Computed values

HI* dissociation into H* and I* on C₆H₆-covered Mo(110) (C₆H₆ coverage 1.7 nm⁻²), A = 1.75 nm² by harmonic transition-state theory on rev-vdW-DF2 (remark: this method missed its lab check on clean surfaces' barriers; any barrier to entering the layer is left out) => decadic logarithm of the reactive sticking coefficient at 300 °C in the absence of blocking by the layer 0.0
reaction Ru(CH2CHCHCH2)(PhEt)* → Ru(PhEt)* + CH2CHCHCH2* on Ru(10-15) precovered with 1.2 PhEt per nm², 1.69 nm² cell, PhEt: ethylbenzene by harmonic transition-state theory on rev-vdW-DF2 (remark: this method missed its lab check on clean surfaces' barriers; the barrier may be too high, as the path starts above the reactants' lowest state; the saddle has no imaginary mode on a rigid slab; may be too fast, as any rise to the separated fragments isn't counted) => decadic logarithm of the reactive sticking coefficient at 300 °C in the absence of blocking by the layer 0.0